r2SCAN+rVV10 run on wurtzite AlN doped with 41.7% In on the cation sites, no applied stress, one quasirandom Al28In20N48 supercell, single-domain homogeneous reversal by way of the h-BN-type structure (remark: not checked against measurements) finished: ferroelectric switching energy barrier = 347.3 meV per formula unit, energy offset of the reversed-polarization state from the starting state, without dopant migration = -1.4 meV per formula unit, half of the polarisation reversal 2P_s along the c-axis = 123.4 μC cm⁻²
r2SCAN+rVV10 run on gadolinium- and scandium-doped Pca2_1 HfO2 with the two dopants on 3.12% and 3.12% of the cation sites respectively and 1.56% of the O sites vacant for charge compensation, unstressed, one Hf30GdScO63 SQS, uniform polarization inversion, polar → tetragonal → reversed polar (remark: not checked against measurements) finished: ferroelectric switching energy barrier = 66.7 meV per formula unit, energy offset of the reversed-polarization state from the starting state, without dopant migration = 11.3 meV per formula unit, half of the polarisation reversal 2P_s along the c-axis = 50.0 μC cm⁻²